Q: What does DFT (PBE) give for AgTe2Se (space group I4/mmm) (remark: doubtful: the cell and its end members may not have kept one structure)?
A: The energy of mixing from AgTe3 and AgSe3 in the Im-3m structure is -28.27 meV/atom.